r²SCAN predicts that Zn substituting for Ga in La5Ru2Ga (Fmmm) (1 in 4) (remark: doubtful: the cells may differ in a second way, such as a distortion that only some of them made, so their differences needn't come from the stated change) has a density of states N(E) averaged over approximately EF ± 0.4 eV of 0.841 states/eV per atom.
GGA-PBEsol gives a substitutional Lu impurity at the Sc site (next to 2 In and 10 Sc) in Sc-In compound Sc7In (#225) (1 of 28 replaced) a ΔE_sub of 0.06 eV.
HSE12s gives a (100) slab of VW4Si3 (vanadium tungsten silicide) (#140) (film thickness 9.6 Å) (remark: doubtful: it includes the strain energy of another functional's geometry) a surface energy of 3.28 J m⁻².
r2SCAN+SOC predicts that a substitutional Sb impurity at the Bi site in Ba-Pd-Bi compound BaPd4Bi2 (#136) (1 of 8 replaced) has a density of states N(E) averaged over approximately EF ± 0.4 eV of 0.535 states/eV per atom.